Simulation summary

According to WC, cubic Al1 C1 Hf3 (#221) (keeping the Ti3AlC lattice) has an average DOS within approximately ±0.2 eV of the Fermi level of 0.337 states/eV per atom. According to PBE, B2 CoAl (#221) (+0.5% (001) biaxial strain) has an average DOS within approximately ±0.2 eV of the Fermi level of 0.448 states/eV per atom, an avg. Fermi velocity v_F of 3.100 10⁵ m/s, a strain energy per atom of 0.557 meV/atom and a ⟨σ_∥⟩ (tension positive) of 1.569 GPa.